{"compound": "Cu2CrSe4", "space_group": "I-42m", "system": "sheet, 3 layers", "method": "r2SCAN+rVV10", "energy of cleavage [J/m2]": 0.40}
{"compound": "Pt2HfS3Se3", "system": "N_{S} (site 2 of 3) in a sheet, 1 out of 9", "method": "TM", "remark": "doubtful: it includes the strain energy of another functional's geometry", "ΔE_sub [eV]": 3.09}
{"compound": "(11-20) In2Zn2YLa surface", "space_group": "P-3m1", "system": "9.3 Å slab", "method": "r2SCAN+rVV10+SOC", "work function Φ [eV]": 3.75}
{"compound": "(001) Mo6WTa5 surface", "space_group": "Immm", "system": "20.3 Å slab", "method": "r2SCAN meta-GGA", "γ_surf [J/m2]": 2.96}
{"compound": "(11-20) RhNbBaO6 surface", "space_group": "P312", "system": "7.9 Å slab", "method": "PBEsol+DMFT", "remark": "doubtful: differences from other cells or methods may come from unequal k-meshes, smearings or other settings", "largest paramagnetic-state d-shell local moment at long times [μ_B]": 0.134, "highest instantaneous on-site magnetic moment of the d electrons [μ_B]": 1.340, "quasiparticle mass enhancement": 1.006}
{"compound": "(001) Pt8Ta surface", "space_group": "I4/mmm", "system": "7.8 Å slab", "method": "DFT-LDA", "DOS near EF (about ±0.2 eV) [states/eV per atom]": 1.084}
{"compound": "Nb3PdS6", "space_group": "R-3", "system": "(11-20) surface, 11.6 Å film", "method": "HSE06 hybrid DFT", "computed bandgap [eV]": 0.00}
{"compound": "(100) Ni2CoW surface", "space_group": "I4/mmm", "system": "7.0 Å slab", "method": "r2SCAN meta-GGA", "remark": "doubtful: the cells may be in different spin or electronic states, so their differences needn't come from the stated change", "γ_surf [J/m2]": 3.15}